| Formula | Space group | Case | Functional | Remark | top zone-centre optical mode [cm^-1] |
|---|---|---|---|---|---|
| Ge3SeS5 | P3m1 | on the lattice of Pt3SeS5 | rVV10 | without LO-TO splitting | 324 |